First-principles data

We ran r²SCAN+rVV10 on melt-quenched amorphous Ti-Nb-Bi-O (cation ratio Ti:Nb:Bi = 60:23:17) (remark: a learned potential made the glass) and found that its dens. is 5.217 g cm⁻³, its Young's modulus is 102 GPa, its mean number of nearest neighbours around a cation is 5.84, its mean nearest-neighbour bond distance is 2.025 Å and its formation energy per atom is -2.92 eV per atom.

We ran r2SCAN on amorphous Fe67Co13Hf13B7 (remark: a learned potential made the glass) and found that its dens. is 9.140 g cm⁻³, its mean coordination number ⟨r⟩ is 12.4, its mean nearest-neighbour bond distance is 2.608 Å and its formation energy per atom is 0.0264 eV per atom.

When melt-quenched amorphous Pb-Ba-Bi-O (cation ratio Pb:Ba:Bi = 50:35:15) is calculated with r²SCAN+rVV10 (remark: a learned potential made the glass), the dens. is 7.122 g cm⁻³, the Young's modulus is 29.3 GPa, the mean number of nearest neighbours around a cation is 4.34, the mean nearest-neighbour bond distance is 2.464 Å and the formation energy per atom is -1.78 eV per atom.

When amorphous Si50Al40B10 oxynitride with 34% N is calculated with r²SCAN+rVV10 (remark: a learned potential made the glass), the dens. is 2.746 g cm⁻³, the Young's modulus is 143 GPa, the mean number of nearest neighbours around a cation is 4.00, the mean nearest-neighbour bond distance is 1.725 Å and the formation energy per atom is -2.28 eV per atom.

We ran r²SCAN+rVV10 on melt-quenched amorphous Zn-Ga-W-O (cation ratio Zn:Ga:W = 75:20:5) (remark: a learned potential made the glass) and found that its dens. is 5.624 g cm⁻³, its Young's modulus is 89.1 GPa, its mean number of nearest neighbours around a cation is 4.26, its mean nearest-neighbour bond distance is 1.953 Å and its formation energy per atom is -1.72 eV per atom.

We ran r²SCAN+rVV10 on melt-quenched amorphous Se-Ge-Sb (35 at.% Ge and 15 at.% Sb, balance Se) (remark: a learned potential made the glass) and found that its dens. is 4.965 g cm⁻³, its Young's modulus is 27.1 GPa, its mean coordination number ⟨r⟩ is 2.89, its mean nearest-neighbour bond distance is 2.534 Å and its formation energy per atom is -0.117 eV per atom.

When amorphous Mg64Si36 oxynitride with 30% N is calculated with a learned potential, the dens. is 2.856 g cm⁻³, the atomic number density is 85.54 atoms/nm³ and the mean cation co-ordination number is 4.502.

We ran r2SCAN on amorphous Fe67Y19Co14 (remark: a learned potential made the glass) and found that its dens. is 6.724 g cm⁻³, its mean coordination number ⟨r⟩ is 12.1, its mean nearest-neighbour bond distance is 2.764 Å and its formation energy per atom is 0.0898 eV per atom.